Computed values

NbRuIrCu (space group Pmmm, No. 47) was studied in WC+SOC, where its electronic DOS in a window of about ±0.2 eV centered on the Fermi energy equals 0.900 states/eV per atom and its mean Fermi velocity ⟨v$_{F}$⟩ equals 2.710 10⁵ m/s. Within GW (G0W0@r2SCAN), Ca$_{2}$TaNO$_{3}$ (space group Cmcm, No. 63) is found to have a calculated bandgap of 2.16 eV. Within PBEsol, Be2Sn2P3As (space group C2) (remark: doubtful) is found to have an ε$_{∞}$ (isotropic average) of 11.85 and a long-wavelength index of refraction (isotropic average) of 3.442. SrAu$_{4}$Sb (space group F$\bar{4}$3m, No. 216) was studied in r2SCAN, where its calculated bandgap equals 0.00 eV. Within PBEsol, BaPdAu$_{2}$ (space group R$\bar{3}$m, No. 166) is found to have a min. optical phonon freq. at Γ (imag. as negative) of 49.71 1/cm. Within HSE06, YZr2Ni (space group P4mm) is found to have an E$_{f}$ of -0.16 eV per atom. TiRhCu (space group C2/c) was studied in MACE-MPA-0 (machine-learned potential) (remark: without LO-TO splitting), where its maximum zone-center phonon frequency (no LO-TO splitting) equals 260 1/cm. Within LDA, L21 TaFe$_{2}$Ga is found to have an electronic DOS in a window of about ±0.2 eV centered on the Fermi energy of 0.204 states/eV per atom and a mean Fermi velocity ⟨v$_{F}$⟩ of 1.876 10⁵ m/s.